Computed values

r2SCAN run on Ta6MoIr(001) slab in #139, terminated by half a plane of MoIr, with 2 Ta beneath finished: outward relaxation of surface Mo atoms relative to the slab center = -0.25 Å, outward relaxation of surface Ir atoms relative to the slab center = -0.32 Å
r2SCAN run on BaSr2TiO5(012) slab in #71, Sr-terminated, with BaTiO5 beneath finished: outward relaxation of surface Sr atoms relative to the slab center = -0.04 Å
r2SCAN run on marcasite-type RuAs2 in Pnnm, (101) surface, ending in As over Ru finished: outward relaxation of surface As atoms relative to the slab center = -0.10 Å
r2SCAN run on La3InO6(010) slab in #36, terminated by 2 O, with O and In beneath finished: outward relaxation of surface O atoms relative to the slab center = -0.68 Å